perovskite (CaTiO3)_8 containing 6 Ca-site Sr and 6 Ti-site Zr, one quasi-random cell, stress-free, space group P1
functional: DD-PBE0 on r2SCAN+rVV10 geometries
remark: not checked against measurements
theoretical band gap E_g: 5.01 eV

wurtzite ZnO with Ce on 4.17% of the cation sites and compensating vacancies on 4.17% of the cation sites, stress-free, one quasi-random Zn44Ce2O48 cell
functional: hybrid DFT (HSE06)
remark: this method missed its lab check
theoretical band gap E_g (counting any defect levels): 2.66 eV

a bilayer of BiTeI (Te-Bi-I from the bottom) in AbC AcB stacking, sites lettered from the bottom, anions in capitals
functional: r2SCAN+rVV10
remark: not checked against measurements
theoretical band gap E_g: 1.46 eV

Mg/Si co-substituted AlN in the layered hexagonal phase, kept flat, with cation-site fractions of 16.7% and 16.7%, respectively, clamped to the wurtzite phase's (0001) plane at -1% biaxial strain, one quasi-random Al32Mg8Si8N48 cell
functional: DFT (LDA)
remark: the same calculation in HSE06 missed its lab check
theoretical band gap E_g (counting any defect levels): 3.22 eV

GdScO3 with the perovskite structure, (111) film at -2% biaxial strain, space group P21/c
functional: DD-PBE0 on r2SCAN+rVV10 geometries
remark: not checked against measurements; 4f levels left out
theoretical band gap E_g: 6.48 eV

Si,Sn-codoped polar orthorhombic HfO2 (Pca2₁) with 3.12% Si and 3.12% Sn on the cation sites, stress-free, one quasi-random Hf30SiSnO64 cell, uniform polarization reversal with oxygen crossing the cation planes, through Pbcm
functional: HSE06 on r2SCAN+rVV10 geometries
theoretical band gap E_g (at the transition state): 5.36 eV

polar orthorhombic (Pca21) HfO2 with Y on 6.25% of the cation sites and compensating vacancies on 1.56% of the O sites, clamped to the polar phase's (111) plane at +2% biaxial strain, in its own lowest orientation, one quasi-random Hf30Y2O63 cell
functional: DFT (r2SCAN)
remark: not checked against measurements
theoretical band gap E_g (counting any defect levels): 4.00 eV

polar orthorhombic (Pca21) ZrO2 with Sr on 3.12% of the cation sites and Nb on 6.25% of the cation sites, stress-free, one quasi-random Zr29Nb2SrO64 cell
functional: hybrid DFT (HSE06)
remark: not checked against measurements
theoretical band gap E_g (counting any defect levels): 4.74 eV